Simulation summary

DD-RSH-CAM run on ordered Sc0.125Al0.875N (Cm), barium substituting for aluminum, ordered compound, not a random alloy, Wyckoff site 2a, 4 × N at d_avg = 1.91 Å finished: Ba–N nearest-neighbour bond length for charge 0 = 2.40 Å, magnitude of the Ba displacement from its lattice site for defect charge 0 = 0.16 Å, Ba–N nearest-neighbour bond length for charge -1 = 2.43 Å, magnitude of the Ba displacement from its lattice site for defect charge -1 = 0.10 Å